First-principles data

We ran BEEF-vdW on Ti5Al11 [P4mm] (+2.4% uniaxial strain along [110]) and found that its calculated band gap is 0.00 eV. We ran CAM-B3LYP on CdHg2ZnTe4 [I-4] (+0.8% biaxial strain in the (001) plane) and found that its calculated band gap is 2.90 eV. We ran r2SCAN on TiSi2O6 [C2] (+3.6% shear strain between [001] and [010]) and found that its calculated smallest direct gap is 4.811 eV. When WRu [Pmma] is calculated with BLYP, the volume is 15.6 Å³ per atom. We ran r2SCAN on CoNi5Ti [I4mm] and found that its density is 8.405 g/cm³, its mean distance to the nearest neighbour is 2.465 Å, its lattice constant a is 2.544 Å, its lattice constant c is 24.44 Å and its mean distance from the Ti site to its 12 nearest neighbours is 2.599 Å. We ran SCAN+rVV10 on C20H8S2 [P21/c] and found that its calculated smallest direct gap is 2.037 eV. When Se2S [C2] is calculated with BLYP+D3 (remark: doubtful), the hole mass (harmonic mean over directions) is 0.400 m_e. When AgPtCuAl5 [P4mm] (+1.5% uniaxial strain along [001]) is calculated with r2SCAN, the mean transverse strain is -0.476 %.